Computed values

Compound & Symmetry & Case & Method & Result \\
\hline
tetragonal polymorph of ZrO2 (P42/nmc) with 12.5% of its cation sites taken by Gd and 12.5% by Ta & - & fully relaxed, single Zr24Gd4Ta4O64 SQS & r²SCAN+rVV10 & density 6.925 g cm⁻³; effective infrared-active mode frequency 239 cm⁻¹ \\
Zn-Hf co-doped wurtzite AlN with 16.7% Zn and 16.7% Hf on the cation sites & - & (0001) film, +3% biaxial strain, one Al32Zn8Hf8N48 SQS & r²SCAN+rVV10 & density 5.190 g cm⁻³; effective polar phonon frequency perpendicular to c 553 cm⁻¹; c-axis effective polar phonon wavenumber 439 cm⁻¹ \\
cubic Al1 Mo3 & Pm-3n, cubic & randomly distributed Al vacancies, 6.2 defects per 100 lattice sites, i.e. 25% of the Al sublattice & GGA-PBEsol & density 8.88 g cm⁻³; ΔV/V0 vs. the defect-free crystal with equal site count (uncertainty ≥ 0.5 percentage points) -2.6 % \\
hexagonal tantalum nitride & P-6m2, hexagonal & chlorine atoms randomly occupying nitrogen lattice sites, 2.9 defects per 100 lattice sites, i.e. 6% of the N sublattice & GGA-PBEsol & density 15.0 g cm⁻³; ΔV/V0 vs. the defect-free crystal with equal site count (uncertainty ≥ 0.5 percentage points) 2.4 % \\